## ZnNi₂Co (space group P4/mmm)
DFT-HSE06 results
remark: doubtful: it includes the strain energy of another functional's geometry
formation enthalpy: -0.12 eV/atom

## AlGa₇N₄P₄ (space group P3m1)
DFT (LDA) results
remark: doubtful: it includes the strain energy of another functional's geometry
formation enthalpy: -0.32 eV/atom